Computed values

When a Pbcn Hf0.5Zr0.5O2 (010) slab in vacuum (2 cation layers) (4.9 x 5.7 x 5.2 Å reference cell for hkl, interleaved Hf and Zr planes, uncovered surfaces) is calculated with PBEsol on r2SCAN+rVV10 geometries (remark: not checked against measurements), the total energy of the corresponding bulk phase relative to the bulk m-phase (P21/c) is 146.2 meV per cation.
When an Ag interstitial (Ag_i) in molybdenite (MoS2) (space group P63/mmc) is calculated with DD-RSH-CAM (remark: a lower state may be missing; a less sure level; may be too deep; less sure for a partly filled d or f shell; this method missed its lab check), the (0/1+) CTL above the VBM is 1.27 eV and the (0/1+) CTL below the CBM is 0.20 eV.
We ran HISS on O vacancy in amorphous In–Ga–Zn–O with a cation ratio In:Ga:Zn of 10:1:1 (N = 177 atoms, sample 6) (remark: a learned potential made the glass; not checked against measurements; corrected for the glass's own relaxation) and found that its CTL (+2/0) depth from the CBM, most stable site at each charge is -0.22 eV.
When a surface O atom (bonded to H and 2 Zr, and to Mo of the adsorbate; 0.1 Å above the adsorbate-free surface's top heavy atom) beside the adsorbed product of the step O-H* + MoO2Cl2 → O-MoO2Cl* + HCl on hydroxylated m-ZrO2(001) at a bridging OH coverage of 7.5 nm⁻² (adsorption density 0.93 nm⁻²) is calculated with r2SCAN ΔSCF on r2SCAN+rVV10 geometries (remark: its lab check passed, but had no case like this; the product may have lower forms), the O 1s binding energy (referenced to the vacuum level of the adsorbate-free surface, calibrated to one measured line) is 537.08 eV, the O 1s core-level shift with respect to the substrate line is 2.06 eV, the initial-state contribution to the substrate-referenced oxygen 1s binding-energy shift is 1.02 eV and the final-state contribution to the O 1s core-level shift relative to the substrate peak is 1.04 eV.